Calculations on C₄H₈CuN₂O₄ [P2₁/c] with r²SCAN+rVV10 yield a largest spin moment on one atom of 0.635 μB.
With GGA-PBEsol, we obtain for Zr₅Ga₂C₃ [R3̄m] a bulk modulus of 147 GPa.
With HSE06+D3, we obtain for C₇Cl₅N [Pc] (remark: doubtful) a hole mass (harmonic mean over directions) of 3.233 m_e.
With GGA-PBEsol, we obtain for FeCuGa₂ [P4/mmm] (-1.2% [001] uniaxial strain) a volume of 12.4 Å³/atom.